formula	symmetry	functional	result
spinel Ti2LiO4	Fd-3m	r2SCAN	formation energy -3.10 eV atom⁻¹
BeTiSi(210) slab	Pnma	r2SCAN	surface energy per unit area 2.00 J/m^2